Computed values

intermetallic Y2MnRu3 in R-3m
functional: r²SCAN
shear modulus: 27.5 GPa
Young's modulus of elasticity: 77.1 GPa
universal anisotropy index A^U: 1.8

CaRh6P4 in P-6m2
functional: r²SCAN
shear modulus: 53.5 GPa
Young's modulus of elasticity: 148 GPa
universal anisotropy index A^U: 2.4

La2NiSb4 in P-4m2
functional: r2SCAN+rVV10
shear modulus: 25.8 GPa
Young's modulus of elasticity: 69.0 GPa
ν: 0.34
universal anisotropy index A^U: 2.0

La2RhGa10 in I4/mmm
functional: r²SCAN
shear modulus: 28.2 GPa
Young's modulus of elasticity: 76.1 GPa
universal anisotropy index A^U: 0.44

Y2Ti2Ge2N in I4/mmm
functional: r²SCAN
shear modulus: 72.2 GPa
Young's modulus of elasticity: 178 GPa
ν: 0.23
universal anisotropy index A^U: 0.24

intermetallic Sr2PtAl7 in P-4m2
functional: r²SCAN
shear modulus: 23.5 GPa
Young's modulus of elasticity: 63.3 GPa
universal anisotropy index A^U: 1.2

intermetallic Ti2PdSn in I4/mmm
functional: r²SCAN
shear modulus: 40.6 GPa
Young's modulus of elasticity: 111 GPa
universal anisotropy index A^U: 6.6

Ni5SbAs in P4/mmm
functional: r²SCAN
shear modulus: 55.3 GPa
Young's modulus of elasticity: 150 GPa
universal anisotropy index A^U: 0.33

intermetallic Sr2YPd4Sn3 in P-4m2
functional: r²SCAN
shear modulus: 16.3 GPa
Young's modulus of elasticity: 45.7 GPa
universal anisotropy index A^U: 2.1

samarium vanadium oxide SmVO3 in P2_1/c
functional: r2SCAN+U
shear modulus: 91.1 GPa
Young's modulus of elasticity: 237 GPa
ν: 0.30
density: 7.11 g/cm^3
incompressibility K: 195 GPa
universal anisotropy index A^U: 0.23
experiment: SmVO3 (perovskite, Pnma): density = 7.03 g/cm³ (from unit-cell volume)

NbNiRuRh in Pmmm
functional: r²SCAN
shear modulus: 130 GPa
Young's modulus of elasticity: 335 GPa
ν: 0.29
density: 10.8 g/cm^3
incompressibility K: 260 GPa
universal anisotropy index A^U: 0.63

barium gold zinc germanide BaAuZnGe2 in I-4m2
functional: r²SCAN
shear modulus: 23.5 GPa
Young's modulus of elasticity: 63.0 GPa
universal anisotropy index A^U: 0.76

Nd3Te4 in I-43d
functional: r2SCAN+rVV10
shear modulus: 22.6 GPa
Young's modulus of elasticity: 60.1 GPa
universal anisotropy index A^U: 0.01